Q: What does HSE06 on r2SCAN geometries give for an O atom (bonded to 2 In and 1 Zn; 2.43 Å from the defect) at interstitial H (charge -1; as a hydroxyl; nearest metals Zn at 2.3 Å, In at 2.5 Å, In at 2.6 Å, In at 3.0 Å and Ga at 3.5 Å) in a-InGaZnO4 (low density, 5.53 g/cc) (remark: such values missed their lab check; a learned potential made the glass; metals trap two of the electrons, and in HSE06 such forms are almost never as stable as charge +1; includes a lasting rearrangement of the glass; the sign means little, as η is near 1)?
A: The ¹⁷O quadrupole coupling constant (C_Q) is -4.90 MHz.